Computed values

| formula | symmetry | theory | result |
|---|---|---|---|
| Na2S·5H2O | Cmcm, No. 63 | r2SCAN+rVV10 | rms displacement along one axis at 0 K (Na) 0.070 Å; rms displacement along one axis at 0 K (O) 0.079 Å; rms displacement along one axis at 0 K (H) 0.146 Å; rms displacement along one axis at 0 K (S) 0.061 Å |
| cubic Laves phase Ni2La | - | DFT-r2SCAN | rms displacement along one axis at 0 K (La) 0.043 Å; rms displacement along one axis at 0 K (Ni) 0.046 Å |
| TaEuNaKO5 | P4/nmm, No. 129 | DFT-r2SCAN | rms displacement along one axis at 0 K (K) 0.068 Å; rms displacement along one axis at 0 K (Na) 0.058 Å; rms displacement along one axis at 0 K (Eu) 0.032 Å; rms displacement along one axis at 0 K (Ta) 0.029 Å; rms displacement along one axis at 0 K (O) 0.060 Å |
| TiBiSbO6 | P312, No. 149 | DFT-r2SCAN | rms displacement along one axis at 0 K (Bi) 0.034 Å; rms displacement along one axis at 0 K (Ti) 0.041 Å; rms displacement along one axis at 0 K (Sb) 0.031 Å; rms displacement along one axis at 0 K (O) 0.057 Å |
| PdMn2Cs4F12 | I41/amd, No. 141 | r2SCAN+U | rms displacement along one axis at 0 K (Cs) 0.047 Å; rms displacement along one axis at 0 K (Mn) 0.047 Å; rms displacement along one axis at 0 K (Pd) 0.039 Å; rms displacement along one axis at 0 K (F) 0.072 Å |
| KCdAs | P4/nmm | r2SCAN+rVV10 | rms displacement along one axis at 0 K (K) 0.063 Å; rms displacement along one axis at 0 K (Cd) 0.044 Å; rms displacement along one axis at 0 K (As) 0.046 Å |
| CaSb2Te4 | R-3m, No. 166 | r2SCAN+rVV10 | rms displacement along one axis at 0 K (Ca) 0.054 Å; rms displacement along one axis at 0 K (Sb) 0.044 Å; rms displacement along one axis at 0 K (Te) 0.041 Å |
| In3CuP2S2 | P-4m2, No. 115 | DFT-r2SCAN | rms displacement along one axis at 0 K (Cu) 0.057 Å; rms displacement along one axis at 0 K (In) 0.041 Å; rms displacement along one axis at 0 K (P) 0.049 Å; rms displacement along one axis at 0 K (S) 0.051 Å |
| Sc4Y3LaO12 | Pm, No. 6 | DFT-r2SCAN | rms displacement along one axis at 0 K (La) 0.033 Å; rms displacement along one axis at 0 K (Y) 0.038 Å; rms displacement along one axis at 0 K (Sc) 0.039 Å; rms displacement along one axis at 0 K (O) 0.057 Å |
| Al2Se3 | Cc, No. 9 | r2SCAN+rVV10 | rms displacement along one axis at 0 K (Al) 0.053 Å; rms displacement along one axis at 0 K (Se) 0.045 Å |
| GaTi4C3 | P63/mmc, No. 194 | DFT-r2SCAN | rms displacement along one axis at 0 K (Ti) 0.036 Å; rms displacement along one axis at 0 K (Ga) 0.046 Å; rms displacement along one axis at 0 K (C) 0.050 Å |
| BeZnSi2N4 | I-4, No. 82 | DFT-r2SCAN | rms displacement along one axis at 0 K (Zn) 0.037 Å; rms displacement along one axis at 0 K (Be) 0.061 Å; rms displacement along one axis at 0 K (Si) 0.038 Å; rms displacement along one axis at 0 K (N) 0.047 Å |